Computed values

formula; space group; case; theory; remark; result
CdSn3; I4/mmm; -; DFT (PBEsol); -; "Drude plasma energy (mean over directions) 8.886 eV; Drude plasma energy (in the basal plane) 8.694 eV; Drude plasma energy (along c) 9.257 eV; resistivity times mean free path, ρλ (mean over directions) 8.286 10⁻¹⁶ Ω m²; resistivity times mean free path, ρλ (in the basal plane) 8.703 10⁻¹⁶ Ω m²; resistivity times mean free path, ρλ (along c) 7.561 10⁻¹⁶ Ω m²"
ZrRu3B; Pm-3m, #221; -; DFT (PBEsol); -; "Drude plasma energy (mean over directions) 4.680 eV; resistivity times mean free path, ρλ (mean over directions) 11.86 10⁻¹⁶ Ω m²; Poisson's ratio (Hill average) 0.252; longitudinal speed of sound in a polycrystal 6.824 km/s; transverse speed of sound in a polycrystal 3.928 km/s; elastic Debye temperature 544.0 K"
HfMoCo4; F-43m, #216; -; DFT (PBEsol); -; "Drude plasma energy (mean over directions) 2.958 eV; resistivity times mean free path, ρλ (mean over directions) 9.696 10⁻¹⁶ Ω m²; Poisson's ratio (Hill average) 0.300; longitudinal speed of sound in a polycrystal 5.957 km/s; transverse speed of sound in a polycrystal 3.181 km/s; elastic Debye temperature 458.8 K"
TiHf4; R-3m, #166; -; DFT (r2SCAN); doubtful; "Drude plasma energy (mean over directions) 2.943 eV; Drude plasma energy (in the basal plane) 3.046 eV; Drude plasma energy (along c) 2.726 eV; resistivity times mean free path, ρλ (mean over directions) 19.97 10⁻¹⁶ Ω m²; resistivity times mean free path, ρλ (in the basal plane) 18.49 10⁻¹⁶ Ω m²; resistivity times mean free path, ρλ (along c) 23.81 10⁻¹⁶ Ω m²"
Ti2TaGe3; Pmmm, #47; -; DFT (r2SCAN); doubtful; Drude plasma energy (mean over directions) 5.533 eV
LaPtZn; P63/mmc, #194; -; DFT (PBEsol); -; "Drude plasma energy (mean over directions) 4.987 eV; Drude plasma energy (in the basal plane) 5.149 eV; Drude plasma energy (along c) 4.647 eV; resistivity times mean free path, ρλ (mean over directions) 11.85 10⁻¹⁶ Ω m²; resistivity times mean free path, ρλ (in the basal plane) 11.22 10⁻¹⁶ Ω m²; resistivity times mean free path, ρλ (along c) 13.32 10⁻¹⁶ Ω m²"
InGaTe2; P4/mmm, #123; at 1.5 gigapascals; DFT (r2SCAN); -; "Drude plasma energy (mean over directions) 6.019 eV; Drude plasma energy (in the basal plane) 6.175 eV; Drude plasma energy (along c) 5.695 eV; resistivity times mean free path, ρλ (mean over directions) 13.68 10⁻¹⁶ Ω m²; resistivity times mean free path, ρλ (in the basal plane) 13.23 10⁻¹⁶ Ω m²; resistivity times mean free path, ρλ (along c) 14.69 10⁻¹⁶ Ω m²"
La2CuSi3; P-6m2, #187; in the La2AgSi3 lattice; DFT (PBEsol); -; "Drude plasma energy (mean over directions) 3.565 eV; Drude plasma energy (in the basal plane) 4.237 eV; Drude plasma energy (along c) 1.489 eV; resistivity times mean free path, ρλ (mean over directions) 19.40 10⁻¹⁶ Ω m²; resistivity times mean free path, ρλ (in the basal plane) 13.93 10⁻¹⁶ Ω m²; resistivity times mean free path, ρλ (along c) 90.17 10⁻¹⁶ Ω m²"
Cu3Te2; R32, #155; -; DFT (PBEsol); -; "Drude plasma energy (mean over directions) 3.540 eV; Drude plasma energy (in the basal plane) 3.746 eV; Drude plasma energy (along c) 3.087 eV; resistivity times mean free path, ρλ (mean over directions) 15.32 10⁻¹⁶ Ω m²; resistivity times mean free path, ρλ (in the basal plane) 14.01 10⁻¹⁶ Ω m²; resistivity times mean free path, ρλ (along c) 18.89 10⁻¹⁶ Ω m²"
La3Te2S; P-3m1, #164; at 6 gigapascals; DFT (PBEsol); doubtful: two programs disagree under PBEsol; "Drude plasma energy (mean over directions) 4.057 eV; Drude plasma energy (along c) 4.204 eV"
MgV3N; Pm-3m, #221; -; N12; -; "Drude plasma energy (mean over directions) 3.424 eV; resistivity times mean free path, ρλ (mean over directions) 7.430 10⁻¹⁶ Ω m²; Poisson's ratio (Hill average) 0.404; longitudinal speed of sound in a polycrystal 6.858 km/s; transverse speed of sound in a polycrystal 2.758 km/s; elastic Debye temperature 402.0 K"
GeSi2C2Sn; P3m1, #156; [1-100]–[11-20] shear strain: +3.6%; DFT (PBEsol); doubtful; Drude plasma energy (mean over directions) 3.374 eV
TaTiSi; I4/mmm, #139; in the ZrTiSi lattice; DFT (r2SCAN); doubtful; "Drude plasma energy (mean over directions) 3.699 eV; Drude plasma energy (along c) 2.648 eV"
InGa2Ge; Pmmm, #47; -; DFT (PBEsol); -; "Drude plasma energy (mean over directions) 9.142 eV; resistivity times mean free path, ρλ (mean over directions) 7.680 10⁻¹⁶ Ω m²"
InAl2Sn; Fm-3m; on the lattice of InGa2Sn; DFT (PBEsol); -; "Drude plasma energy (mean over directions) 11.21 eV; resistivity times mean free path, ρλ (mean over directions) 6.012 10⁻¹⁶ Ω m²"
ScTiMo4; F-43m; -; DFT (PBEsol); -; "Drude plasma energy (mean over directions) 5.035 eV; resistivity times mean free path, ρλ (mean over directions) 9.820 10⁻¹⁶ Ω m²; Poisson's ratio (Hill average) 0.352; longitudinal speed of sound in a polycrystal 5.933 km/s; transverse speed of sound in a polycrystal 2.834 km/s; elastic Debye temperature 368.9 K"